First-principles data

Task: estimate the GGA-PBE result for Sr2SbH (space group P4/mmm, No. 123) (on the lattice of Sr2SbF) (remark: doubtful).
Answer: mean density of states in a window of roughly ±0.2 eV centred on EF 0.019 states/eV per atom

Task: estimate the GGA-PBE result for Ti4MoC5 (space group R-3m, No. 166) (+1.5% uniaxial strain along [0001], other dimensions held).
Answer: mean density of states in a window of roughly ±0.2 eV centred on EF 0.245 states/eV per atom, strain energy per atom 3.420 meV/atom and longitudinal stress in uniaxial tension (+) or compression (−) 7.394 GPa

Task: estimate the r²SCAN result for alpha-bismuth (remark: doubtful: the k-mesh, or the interpolation on it, may be too coarse).
Answer: mean density of states in a window of roughly ±0.2 eV centred on EF 0.043 states/eV per atom

Task: estimate the GGA-PBE result for CoNiGeSi (space group P2_1, No. 4) (+1% uniaxial strain along [010]).
Answer: mean density of states in a window of roughly ±0.2 eV centred on EF 0.452 states/eV per atom